trigonal Rh3ScZn2 in P-3m1, No. 164 was studied in DFT-r2SCAN, where its nearest neighbours (Rh–Zn) equals 2.56 Å and its nearest neighbours (Sc–Rh) equals 2.66 Å.

Within DFT-r2SCAN, orthorhombic PdPt4 in Immm, No. 71 is found to have a colour CIELAB (L*) of 90, a colour CIELAB (a*) of 0.00, a colour CIELAB (b*) of 4 and a colour CIELAB (C*) of 4.

Within DFT-r2SCAN, YRhPd2Ga4 in R-3m is found to have a mean Bader charge (Y) of 1.69 e, a mean Bader charge (Rh) of -0.73 e, a mean Bader charge (Pd) of -0.81 e and a mean Bader charge (Ga) of 0.17 e.

C1b MnPtSb was studied in DFT-r2SCAN, where its interband ε2 (0.5 eV) equals 17, its interband ε2 (0.75 eV) equals 25, its interband ε2 (1 eV) equals 9.6, its interband ε2 (1.25 eV) equals 4.6, its interband ε2 (1.5 eV) equals 3.0 and its interband ε2 (2 eV) equals 4.8.

hexagonal CGaMoV in P-6m2, No. 187 was studied in DFT-r2SCAN, where its elastic constant (C11) equals 343 GPa, its elastic constant (C12) equals 95.0 GPa, its elastic constant (C13) equals 145 GPa, its elastic constant (C33) equals 313 GPa and its elastic constant (C44) equals 151 GPa.

Within DFT-r2SCAN, tetragonal MoNi9Zn2 in P4/mmm, No. 123 is found to have a mean Bader basin volume (Mo) of 12.6 Å³, a mean Bader basin volume (Ni) of 11.2 Å³ and a mean Bader basin volume (Zn) of 10.6 Å³.

tetragonal Ga2Se4Te in I4/m, No. 87 was studied in r²SCAN+rVV10, where its bulk over shear modulus equals 1.12, its longitudinal sound speed equals 3.34 km/s, its transverse sound speed equals 2.13 km/s, its mean sound speed equals 2.34 km/s, its Debye temperature equals 236 K and its minimum lattice thermal conductivity equals 0.48 W/(m K).

CaMg14CrO16 in Pmmm was studied in r²SCAN+U, where its field gradient Vzz (Ca) equals -3.90 ×10²¹ V/m², its field gradient's asymmetry (Ca) equals 0.68, its quadrupole coupling size (Ca) equals 3.85 MHz, its highest NQR line (Ca) equals 0.784 MHz, its field gradient Vzz (Cr) equals 9.52 ×10²¹ V/m² and its field gradient's asymmetry (Cr) equals 0.67.

rhombohedral InLiSe2 in R-3m, No. 166 was studied in DFT-r2SCAN, where its volume equals 21.7 Å³/atom.

rhombohedral Ba4NiO6 in R-3c, No. 167 was studied in r²SCAN+U shifted to the HSE06 gap, where its refractive index at long wavelengths equals 2.22, its electronic permittivity equals 4.91, its refractive index at 589 nm equals 2.40, its birefringence at long wavelengths equals 0.013, its birefringence at 589 nm equals 0.022 and its onset of direct absorption at 1 per μm equals 2.67 eV.

ZrMnAs in P-62m was studied in DFT-r2SCAN, where its resistivity times mean free path along worst axis equals 28.3 ×10⁻¹⁶ Ω m².

Sn-119 Mossbauer data on trigonal C2Sc9Sn3 in P-3m1, No. 164 was studied in DFT-r2SCAN, where its mean isomer shift against CaSnO3 or SnO2 equals 1.59 mm/s.

C12H12N4O3 in P-1 was studied in r²SCAN+rVV10, where its elastic constant (C11) equals 20.6 GPa, its elastic constant (C12) equals 15.9 GPa, its elastic constant (C13) equals 13.5 GPa, its elastic constant (C22) equals 33.6 GPa, its elastic constant (C23) equals 9.6 GPa and its elastic constant (C33) equals 30.6 GPa.

Within DFT-r2SCAN, Ag3Au in Pmmn is found to have a permittivity at 633 nm (ε1) of -16 and a permittivity at 633 nm (ε2) of 3.4.

C16H12FeN8 in C2/c was studied in r²SCAN+rVV10, where its electron mass (at 2° from a) equals 1.9 m_e and its electron mass (at 2° from the normal to the ab plane) equals 26 m_e.

Within r²SCAN+rVV10, triclinic C28H22CuN4O6 in P-1, No. 2 is found to have a formation energy of -0.16 eV/atom.

Within r²SCAN+U, tetragonal Cl5Rb2SU in I4mm, No. 107 is found to have a distance to the next valence band of its spin of 0.00 eV.

monoclinic Br6CsRb2Tl3 in C2/m, No. 12 was studied in r²SCAN+rVV10, where its distance to the next valence band equals 0.11 eV.

Within DFT-r2SCAN, orthorhombic LaPRh2 in Cmmm, No. 65 is found to have a bulk modulus of 148 GPa.

Within DFT-r2SCAN, Sr2ZnIrO6 in P-1 is found to have an electron density of states mass of 2.6 m_e, an effective density of conduction states at 300 K of 1.1e+20 per cm³, a distance to the next conduction band of its spin of 0.23 eV, a hole mass of 2.1 m_e, a hole density of states mass of 1.9 m_e and an effective density of valence states at 300 K of 6.7e+19 per cm³.

Ti4GeC2Bi in P-6m2 was studied in DFT-r2SCAN, where its permittivity at 633 nm (ε1) equals 0.80 and its permittivity at 633 nm (ε2) equals 20.

Within r²SCAN+rVV10, cubic Cl6Fr2LaTl in Fm-3m, No. 225 is found to have a formation energy of -2.27 eV/atom.

trigonal GeSe2Zn in P3m1, No. 156 was studied in r²SCAN+rVV10, where its mean electron effective mass equals 0.29 m_e.

Ba2PdGa10 in I4/mmm was studied in DFT-r2SCAN, where its shear modulus equals 30.3 GPa, its Young's modulus equals 78.0 GPa, its Poisson ratio equals 0.29, its density equals 6.56 g/cm³, its hydrostatic bulk modulus equals 61.6 GPa and its universal anisotropy index equals 0.06.

Within DFT-r2SCAN, monoclinic Mg7Pd2Zn2 in C2/m, No. 12 is found to have a reflectance (450 nm) of 72 %, a reflectance (550 nm) of 74 %, a reflectance (633 nm) of 75 % and a reflectance (650 nm) of 75 %.

orthorhombic BeCl2H12N4 in Pna2_1, No. 33 was studied in DFT-HSE06, where its calculated band gap equals 6.32 eV.

Within DFT-r2SCAN, tetragonal Ge2Mn2Zr in I4/mmm, No. 139 is found to have a resistivity times mean free path along worst axis of 16.3 ×10⁻¹⁶ Ω m² and a spin polarisation of current of 26 %.

Within DFT-r2SCAN, orthorhombic N5Sc4Zr in Immm, No. 71 is found to have a resistivity times mean free path along worst axis of 28.6 ×10⁻¹⁶ Ω m².

orthorhombic NPtZr3 in Cmcm, No. 63 was studied in DFT-r2SCAN, where its nearest neighbours (Zr–N) equals 2.29 Å and its nearest neighbours (Zr–Pt) equals 2.78 Å.

rhombohedral CaLa2Y2 in R-3m, No. 166 was studied in DFT-r2SCAN, where its formation energy equals 0.03 eV/atom.

Within DFT-HSE06, Rb3LiU3Se8 in R-3m is found to have a calculated least direct gap of 2.27 eV.

monoclinic Na2O6TeZn2 in C2/m, No. 12 was studied in DFT-r2SCAN, where its electron mass (along b) equals 0.37 m_e, its electron mass (at 2° from a) equals 0.38 m_e and its electron mass (at 2° from the normal to the ab plane) equals 0.51 m_e.